First-principles data

r2SCAN+D3(BJ)-ATM predicts that Cs6OTe2 in P-3m1 has a formation energy of -1.27 eV/atom. MACE-MPA-0 (machine-learned potential) predicts that CdZn₅MgSe₇ in Cm has a formation energy of -0.78 eV/atom. TPSS gives Sc2RuAl in Fm-3m a formation energy of -0.50 eV/atom. rev-vdW-DF2 gives GaAlZn₄La₆ in I4/mmm (remark: doubtful: it includes the strain energy of another functional's geometry) a formation energy of -0.38 eV/atom. rev-vdW-DF2 predicts that HfSTe in R3̄m (remark: doubtful: it includes the strain energy of another functional's geometry) has a formation energy of -1.25 eV/atom. LDA gives Lu₂SSe₂ in Immm a formation energy of -1.91 eV/atom. r²SCAN predicts that V₂WTaC₄ in P2/m has a formation energy of -0.43 eV/atom. r²SCAN gives In3Ga in Pm-3m a formation energy of 0.08 eV/atom. r²SCAN predicts that Y₂SrBaSe₆ in Cm has a formation energy of -1.97 eV/atom. rVV10 predicts that ZrHf₂S₄Te₂ in P3m1 has a formation energy of -1.38 eV/atom. HSE06 gives AlTaTiC in P6₃mc a formation energy of -0.80 eV/atom. BEEF-vdW gives YNiCu in P-6m2 a formation energy of -0.34 eV/atom.